{"compound": "orthorhombic W₂SeS₆O₃", "space_group": "Cmmm", "method": "PET-OMat-S (machine-learned potential)", "softest optical mode frequency at q = 0 (negative if unstable) [1/cm]": -424.6}